r²SCAN+SOC gives Cu₃VS₃Se (space group R3m) (under uniaxial strain of -0.75% in the [11-20] direction) an E_strained − E_unstrained of 0.213 meV atom⁻¹ and a longitudinal stress in uniaxial tension (+) or compression (−) of -0.454 GPa.
DFT (r2SCAN) gives Sn2Ge5Si (space group P3m1) (-1.5% uniaxial strain along [0001]) an E_strained − E_unstrained of 2.455 meV atom⁻¹ and a longitudinal stress in uniaxial tension (+) or compression (−) of -1.939 GPa.
DFT-PBEsol gives SiO2 (space group P21/c) (+1.5% biaxial strain in the (100) plane, other dimensions held) an E_strained − E_unstrained of -0.477 meV atom⁻¹ and an average of the two in-plane principal stresses (tension taken as positive) of 0.875 GPa.
MACE-MPA-0 (machine-learned potential) predicts that Cu₄SSeTe₂ (space group P3m1) ((10-10) biaxial strain, ε = +1%) has an E_strained − E_unstrained of 0.780 meV atom⁻¹ and an average of the two in-plane principal stresses (tension taken as positive) of 0.561 GPa.